Computed values

Q: What does PBEsol give for the Σ41 (443)[1-10] symmetric tilt grain boundary in diamond-cubic Si (remark: from thin grains and few k-points, so it can be tenths of an eV off; the cell has a built-in field)?
A: The calculated band gap is 0.52 eV.